YFe4Sb12 in Im-3, No. 204
functional: r2SCAN
zz component of the Y electric-field-gradient tensor in its principal axis system: 0.00 ×10²¹ V/m²
zz component of the Fe electric-field-gradient tensor in its principal axis system: 5.42 ×10²¹ V/m²
EFG asymmetry parameter η at the Fe site: 0.00
zz component of the Sb electric-field-gradient tensor in its principal axis system: -17.7 ×10²¹ V/m²
EFG asymmetry parameter η at the Sb site: 0.46
magnitude of the Sb quadrupole coupling constant: 233 MHz

KBa3NpS6 in R-3c, No. 167
functional: r²SCAN+rVV10
zz component of the K electric-field-gradient tensor in its principal axis system: -2.94 ×10²¹ V/m²
EFG asymmetry parameter η at the K site: 0.00
magnitude of the K quadrupole coupling constant: 4.28 MHz
highest ν_NQR(K): 2.14 MHz
zz component of the Ba electric-field-gradient tensor in its principal axis system: -7.50 ×10²¹ V/m²
EFG asymmetry parameter η at the Ba site: 0.26

Gd3AgO6 in P-1, No. 2
functional: r2SCAN
zz component of the Ag electric-field-gradient tensor in its principal axis system: 2.45 ×10²¹ V/m²
EFG asymmetry parameter η at the Ag site: 0.66

Rb2VO(P2O7) in P2_12_12_1, No. 19
functional: r²SCAN+U
zz component of the V electric-field-gradient tensor in its principal axis system: 8.75 ×10²¹ V/m²
EFG asymmetry parameter η at the V site: 0.12
magnitude of the V quadrupole coupling constant: 11.0 MHz
highest ν_NQR(V): 2.35 MHz

CsGdMnO3 in Cmcm, No. 63
functional: r²SCAN+U
zz component of the Cs electric-field-gradient tensor in its principal axis system: 12.3 ×10²¹ V/m²
EFG asymmetry parameter η at the Cs site: 0.33
magnitude of the Cs quadrupole coupling constant: 1.02 MHz
highest ν_NQR(Cs): 0.216 MHz
zz component of the Gd electric-field-gradient tensor in its principal axis system: 19.7 ×10²¹ V/m²
EFG asymmetry parameter η at the Gd site: 0.54

Ba(OCN)I in Pnma, No. 62
functional: r2SCAN
zz component of the O electric-field-gradient tensor in its principal axis system: 11.1 ×10²¹ V/m²
EFG asymmetry parameter η at the O site: 0.10
magnitude of the O quadrupole coupling constant: 6.86 MHz
highest ν_NQR(O): 2.06 MHz
zz component of the N electric-field-gradient tensor in its principal axis system: -0.91 ×10²¹ V/m²
EFG asymmetry parameter η at the N site: 0.21

BaAu2Si2 in I4/mmm
functional: r2SCAN
zz component of the Si electric-field-gradient tensor in its principal axis system: 0.95 ×10²¹ V/m²
EFG asymmetry parameter η at the Si site: 0.00

In2ZrS3 in P2_1/m, No. 11
functional: r²SCAN+rVV10
zz component of the Zr electric-field-gradient tensor in its principal axis system: 0.52 ×10²¹ V/m²
EFG asymmetry parameter η at the Zr site: 0.80
magnitude of the Zr quadrupole coupling constant: 2.21 MHz
highest ν_NQR(Zr): 0.604 MHz

C15H19AgBrN3O in P-1
functional: r²SCAN+rVV10
zz component of the Ag electric-field-gradient tensor in its principal axis system: -23.2 ×10²¹ V/m²
EFG asymmetry parameter η at the Ag site: 0.50
zz component of the O electric-field-gradient tensor in its principal axis system: -17.5 ×10²¹ V/m²
EFG asymmetry parameter η at the O site: 0.30
magnitude of the O quadrupole coupling constant: 10.9 MHz
highest ν_NQR(O): 3.20 MHz

K2CuPu3O12 in P-1, No. 2
functional: r²SCAN+U
zz component of the K electric-field-gradient tensor in its principal axis system: -1.56 ×10²¹ V/m²
EFG asymmetry parameter η at the K site: 0.73
magnitude of the K quadrupole coupling constant: 2.28 MHz
highest ν_NQR(K): 1.24 MHz
zz component of the Cu electric-field-gradient tensor in its principal axis system: -9.82 ×10²¹ V/m²
EFG asymmetry parameter η at the Cu site: 0.21

MoCrIr6 in P4/mmm, No. 123
functional: r2SCAN
zz component of the Mo electric-field-gradient tensor in its principal axis system: -0.89 ×10²¹ V/m²
EFG asymmetry parameter η at the Mo site: 0.00
magnitude of the Mo quadrupole coupling constant: 0.474 MHz
highest ν_NQR(Mo): 0.142 MHz
zz component of the Cr electric-field-gradient tensor in its principal axis system: -0.27 ×10²¹ V/m²
EFG asymmetry parameter η at the Cr site: 0.00

GdVO4 in I4_1/a, No. 88
functional: r2SCAN
zz component of the Gd electric-field-gradient tensor in its principal axis system: -7.80 ×10²¹ V/m²
EFG asymmetry parameter η at the Gd site: 0.00
magnitude of the Gd quadrupole coupling constant: 239 MHz
highest ν_NQR(Gd): 120 MHz
zz component of the V electric-field-gradient tensor in its principal axis system: 4.64 ×10²¹ V/m²
EFG asymmetry parameter η at the V site: 0.00

CuSbSe in P2_13, No. 198
functional: r2SCAN
zz component of the Cu electric-field-gradient tensor in its principal axis system: -0.31 ×10²¹ V/m²
EFG asymmetry parameter η at the Cu site: 0.00
magnitude of the Cu quadrupole coupling constant: 1.64 MHz
highest ν_NQR(Cu): 0.822 MHz
zz component of the Sb electric-field-gradient tensor in its principal axis system: 23.7 ×10²¹ V/m²
EFG asymmetry parameter η at the Sb site: 0.00

MnAg2Au in I-4m2, No. 119
functional: r2SCAN
zz component of the Mn electric-field-gradient tensor in its principal axis system: 0.19 ×10²¹ V/m²
EFG asymmetry parameter η at the Mn site: 0.68
magnitude of the Mn quadrupole coupling constant: 1.51 MHz
highest ν_NQR(Mn): 0.423 MHz

Ni(H2PO2)2·6H2O in C2/c, No. 15
functional: r²SCAN+rVV10
zz component of the Ni electric-field-gradient tensor in its principal axis system: -0.77 ×10²¹ V/m²
EFG asymmetry parameter η at the Ni site: 0.54
magnitude of the Ni quadrupole coupling constant: 3.02 MHz
highest ν_NQR(Ni): 1.58 MHz
zz component of the P electric-field-gradient tensor in its principal axis system: -2.02 ×10²¹ V/m²
EFG asymmetry parameter η at the P site: 0.62

Y3C in Immm, No. 71
functional: r²SCAN+rVV10
zz component of the C electric-field-gradient tensor in its principal axis system: 0.55 ×10²¹ V/m²
EFG asymmetry parameter η at the C site: 0.65